| formula | system | method | remark | result |
|---|---|---|---|---|
| W(110), with half a layer of O in threefold hollows (2×1) | bis(ethylcyclopentadienyl)ruthenium adsorbed on a full inhibitor layer of butanethiol (bound by BuSH → C4H9S* + ½ H2; 5.3 per nm²), 1.70 nm² cell, gas at 10 Pa | transition-state theory on r2SCAN+rVV10 | not checked against measurements; with estimated vibrations | lg θ_eq for molecular adsorption at 250 °C, with no reactions considered -8.9 |
| bare C54-TiSi2(001) | MoO2Cl2 adsorbed on a full inhibitor layer of bis(dimethylamino)dimethylsilane (bound by SiMe2(NMe2)2 → SiC4H12N* + C2H6N*; 1.3 per nm²), less one molecule per cell,, 1.57 nm² cell, gas at 10 Pa | transition-state theory on rev-vdW-DF2//r2SCAN+rVV10 | not checked against measurements; its electronic state is in doubt; the slab has a lower form; with estimated vibrations | lg θ_eq for molecular adsorption at 400 °C, with no reactions considered 0.0 |
| amorphous Si3N4 with surface densities of 4.3 NH2 and 4.3 NH per nm² | bis(1-dimethylamino-2-propoxo)nickel adsorbed, surface cell area 2.33 nm², p = 10 Pa | transition-state theory on rev-vdW-DF2//r2SCAN+rVV10 | not checked against measurements; a lower, reacted state exists; one patch of a glass that a learned potential made; the slab has a lower form | lg θ_eq for molecular adsorption at 250 °C, with no reactions considered -5.5 |
| amorphous HfO2 substrate (OH density 6.7/nm²) after the Mo(NtBu)2(NMe2)2 precursor chemisorbs on O-H* and loses one amido ligand as dimethylamine to leave O-Mo(NtBu)2(NMe2)* | H2 adsorbed, surface cell area 2.39 nm², p = 10 Pa | transition-state theory on HSE06-D3(BJ)//r2SCAN+rVV10 | not checked against measurements; one patch of a glass that a learned potential made; the reference surface relaxed to a lower form | lg θ_eq for molecular adsorption at 250 °C, with no reactions considered -7.4 |
| amorphous SiO2 with 4.1 OH per nm² | tricarbonyl(trimethylenemethane)ruthenium adsorbed on a full inhibitor layer of (dimethylamino)dimethyl(octyl)silane (bound by SiMe2(nOct)(NMe2) + H* → SiC10H23* + C2H7N; 2.8 per nm²), 1.45 nm² cell, gas at 10 Pa | transition-state theory on optB88-vdW//r2SCAN+rVV10 | not checked against measurements; one patch of a glass that a learned potential made; the slab has a lower form; with estimated vibrations | lg θ_eq for molecular adsorption at 250 °C, with no reactions considered -4.4 |
| clean Cu(111) | bis(ethylcyclopentadienyl)ruthenium adsorbed on a full inhibitor layer of butylsilane (bound by SiH3(nBu) → SiC4H11* + ½ H2; 6.1 per nm²), less one molecule per cell,, surface cell area 1.48 nm², p = 10 Pa | transition-state theory on rev-vdW-DF2//r2SCAN+rVV10 | not checked against measurements; with estimated vibrations | lg θ_eq for molecular adsorption at 250 °C, with no reactions considered -8.0 |
| bare TiN(100) | MoCl5 adsorbed on a full inhibitor layer of octylphosphonic acid (bound by OctPO3H2 → PC8H18O3* + ½ H2; 5.0 per nm²), less one molecule per cell,, 1.78 nm² cell, gas at 10 Pa | transition-state theory on optB88-vdW//r2SCAN+rVV10 | not checked against measurements; each molecule is taken to wait as the bound ion; the adsorbed precursor is ionized, so this holds only at about one per cell; with estimated vibrations | lg θ_eq for molecular adsorption at 400 °C, with no reactions considered -1.7 |
| O-precovered Ru(0001) (θ = 0.25 ML, hcp hollows, 2×2 structure) | HfCl4 adsorbed on a full inhibitor layer of (dimethylamino)trimethylsilane (bound by SiMe3(NMe2) → SiC3H9* + C2H6N*; 1.1 per nm²), less one molecule per cell,, surface cell area 1.76 nm², p = 10 Pa | transition-state theory on optB88-vdW//r2SCAN+rVV10 | not checked against measurements; with estimated vibrations | lg θ_eq for molecular adsorption at 250 °C, with no reactions considered 0.0 |